First-principles data

compound	symmetry	theory	ΔH$_{f}$ [eV/atom]
ZrNb4AlN6	P3m1	PET-OMat-S (machine-learned potential)	-1.1